First-principles data

Task: estimate the r²SCAN result for AuPdMn (#8).
Answer: bulk modulus 142 GPa

Q: What does r²SCAN give for MoTi₃N₄ (#221)?
A: The interband ε2 (3 eV) is 3.8 and the interband ε2 (5 eV) is 6.2.

Task: estimate the r²SCAN result for beta-Si₃N₄.
Answer: bulk over shear modulus 1.94, longitudinal sound speed 11.6 km/s, transverse sound speed 6.41 km/s, mean sound speed 7.14 km/s, Debye temperature 973 K and minimum lattice thermal conductivity 2.8 W/(m K)
In the lab, it shows a longitudinal speed of sound of 10600 m/s (β, ceramic, sintered, acicular grains in fine-grained matrix). In the lab, Si3N4 (phase not stated) shows a transverse speed of sound of 6.2 km/s and a Debye temperature of 1248 K.

Q: What does r²SCAN give for SnY₁₂Si₄S₂₈ (#1)?
A: The r2SCAN gap without the coupling is 1.99 eV.

Task: estimate the r2SCAN+rVV10 result for GaInZnTeSe₃ (#1).
Answer: elastic constant (C24) -4.4 GPa, elastic constant (C25) -0.2 GPa, elastic constant (C26) 1.9 GPa, elastic constant (C34) -3.6 GPa, elastic constant (C35) -3.6 GPa and elastic constant (C36) -0.6 GPa

Task: estimate the r2SCAN+rVV10 result for Dy₂Te₅O₁₃ (#2).
Answer: bulk over shear modulus 1.44, longitudinal sound speed 3.78 km/s, transverse sound speed 2.27 km/s, mean sound speed 2.51 km/s, Debye temperature 303 K and minimum lattice thermal conductivity 0.76 W/(m K)

Task: estimate the r²SCAN result for PdMoNb₂ (#123).
Answer: plasma frequency 5.41 eV, rms Fermi velocity 4.58 ×10⁵ m/s, resistivity times mean free path 8.33 ×10⁻¹⁶ Ω m², lowest plasma frequency 5.04 eV, highest plasma frequency 6.08 eV and resistivity times mean free path along best axis 7.04 ×10⁻¹⁶ Ω m²

Task: estimate the r²SCAN result for YCuSi (P63/mmc).
Answer: states at the Fermi level 0.41 per eV per atom